Task: estimate the DFT-r2SCAN result for Sc6C2O2N [C2/m].
Answer: nitrogen electric field gradient (V_zz) 1.15 ×10²¹ V/m², asymmetry parameter of the electric field gradient at N 0.84, size of the N NMR quadrupolar coupling C_Q 0.566 MHz and highest ν_NQR(N) 0.544 MHz

Task: estimate the r²SCAN+U result for monoclinic Sr2ScMoO6 [No. 14].
Answer: strontium electric field gradient (V_zz) -4.06 ×10²¹ V/m², asymmetry parameter of the electric field gradient at Sr 0.75, size of the Sr NMR quadrupolar coupling C_Q 30.0 MHz, highest ν_NQR(Sr) 4.76 MHz, scandium electric field gradient (V_zz) 2.82 ×10²¹ V/m² and asymmetry parameter of the electric field gradient at Sc 0.38

Task: estimate the DFT-r2SCAN result for tetragonal Zr2ZnGa [No. 123].
Answer: zirconium electric field gradient (V_zz) 3.38 ×10²¹ V/m², asymmetry parameter of the electric field gradient at Zr 0.47, size of the Zr NMR quadrupolar coupling C_Q 14.4 MHz, highest ν_NQR(Zr) 4.14 MHz, zinc electric field gradient (V_zz) -4.44 ×10²¹ V/m² and asymmetry parameter of the electric field gradient at Zn 0.00

Q: What does r²SCAN+rVV10 give for tetragonal RbAuBr2Cl [No. 139]?
A: The rubidium electric field gradient (V_zz) is -0.16 ×10²¹ V/m², the asymmetry parameter of the electric field gradient at Rb is 0.00, the size of the Rb NMR quadrupolar coupling C_Q is 0.516 MHz, the highest ν_NQR(Rb) is 0.258 MHz, the bromine electric field gradient (V_zz) is 54.6 ×10²¹ V/m² and the asymmetry parameter of the electric field gradient at Br is 0.04.

Task: estimate the r²SCAN+rVV10 result for orthorhombic ordered Na0.5Li0.5AgCl2 [No. 31].
Answer: sodium electric field gradient (V_zz) 0.53 ×10²¹ V/m², asymmetry parameter of the electric field gradient at Na 0.00, size of the Na NMR quadrupolar coupling C_Q 1.33 MHz, highest ν_NQR(Na) 0.663 MHz, lithium electric field gradient (V_zz) -0.063 ×10²¹ V/m² and asymmetry parameter of the electric field gradient at Li 0.02

Task: estimate the DFT-r2SCAN result for orthorhombic HfPS [No. 71].
Answer: sulfur electric field gradient (V_zz) -1.67 ×10²¹ V/m², asymmetry parameter of the electric field gradient at S 0.97, size of the S NMR quadrupolar coupling C_Q 2.80 MHz and highest ν_NQR(S) 1.60 MHz

Task: estimate the DFT-r2SCAN result for tetragonal La2MgCoZn [No. 123].
Answer: lanthanum electric field gradient (V_zz) 9.93 ×10²¹ V/m², asymmetry parameter of the electric field gradient at La 0.79, size of the La NMR quadrupolar coupling C_Q 49.5 MHz, highest ν_NQR(La) 9.89 MHz, magnesium electric field gradient (V_zz) -1.86 ×10²¹ V/m² and asymmetry parameter of the electric field gradient at Mg 0.00

Task: estimate the r²SCAN+rVV10 result for rhombohedral La8SnBi4Te3 [No. 166].
Answer: tin electric field gradient (V_zz) -1.43 ×10²¹ V/m², asymmetry parameter of the electric field gradient at Sn 0.00, tellurium electric field gradient (V_zz) 2.93 ×10²¹ V/m² and asymmetry parameter of the electric field gradient at Te 0.09